Calculated properties

We ran GGA-PBEsol on Cs3Cl2I (P-3m1) and found that its lowest optical-branch frequency at the BZ center (negative for an imaginary mode) is 37.49 cm^-1.
We ran GGA-PBEsol on LiZn2GaCd (I-4m2, No. 119) and found that its lowest optical-branch frequency at the BZ center (negative for an imaginary mode) is 61.97 cm^-1.
When ScPdCuGe2 (I-4m2, No. 119) (-1.2% biaxial strain parallel to (001)) is calculated with HSE, the lowest optical-branch frequency at the BZ center (negative for an imaginary mode) is 97.57 cm^-1.
We ran rev-vdW-DF2 on Ga2Al2As3Sb (C2, No. 5) and found that its lowest optical-branch frequency at the BZ center (negative for an imaginary mode) is 76.46 cm^-1.
We ran r²SCAN+rVV10 on GaAl3N3Bi (P3m1, No. 156) and found that its lowest optical-branch frequency at the BZ center (negative for an imaginary mode) is 32.09 cm^-1.
We ran MACE-MPA-0 (machine-learned potential) on Zn2SnSiAs4 (I-42m, No. 121) (at p = 1 GPa) and found that its lowest optical-branch frequency at the BZ center (negative for an imaginary mode) is 71.55 cm^-1.
When Ir6SiGe (I-42m, No. 121) (+0.75% uniaxial strain parallel to [001]) is calculated with GGA-PBEsol, the lowest optical-branch frequency at the BZ center (negative for an imaginary mode) is 66.88 cm^-1.
We ran r²SCAN on CdHg5S2Se4 (P1) and found that its lowest optical-branch frequency at the BZ center (negative for an imaginary mode) is 19.15 cm^-1.
When KBrCl2 (R-3m, No. 166) (shear strain of +4.5% between the [1-100] and [0001] directions) is calculated with GGA-PBEsol, the lowest optical-branch frequency at the BZ center (negative for an imaginary mode) is 77.15 cm^-1, the relative permittivity ε_r (electronic contribution, averaged over directions) is 2.626 and the n_∞ (orientational average) is 1.621.
When RuNiMgGa (F-43m, No. 216) is calculated with HISS, the lowest optical-branch frequency at the BZ center (negative for an imaginary mode) is 208.3 cm^-1.
When Pd2Sn3 (P-3m1, No. 164) (fixed Pd2Ga3 cell) is calculated with HSE, the lowest optical-branch frequency at the BZ center (negative for an imaginary mode) is 107.1 cm^-1.
We ran HSE on Nb2FePtSn2 (I-42d, No. 122) (+1.5% biaxial strain parallel to (100)) and found that its lowest optical-branch frequency at the BZ center (negative for an imaginary mode) is 90.76 cm^-1.
We ran GGA-PBEsol on NaBiSe2 (R3m) (remark: doubtful) and found that its lowest optical-branch frequency at the BZ center (negative for an imaginary mode) is 80.86 cm^-1, its relative permittivity ε_r (electronic contribution, averaged over directions) is 10.64 and its n_∞ (orientational average) is 3.262.
When HgZn2Te3 (P3m1) is calculated with DFT-LDA, the lowest optical-branch frequency at the BZ center (negative for an imaginary mode) is 24.54 cm^-1.
We ran SevenNet-0 (machine-learned potential) on OsP4 (C222_1, No. 20) (fixed FeP4 cell) and found that its lowest optical-branch frequency at the BZ center (negative for an imaginary mode) is 28.78 cm^-1.
We ran GGA-PBEsol on Zn4S3Se (Pmm2, No. 25) and found that its lowest optical-branch frequency at the BZ center (negative for an imaginary mode) is 67.29 cm^-1, its directionally averaged lattice thermal conductivity κ_L at 300 K is 19.50 W/m·K and its κ_l,avg (300 K, no isotope scattering) is 20.64 W/m·K.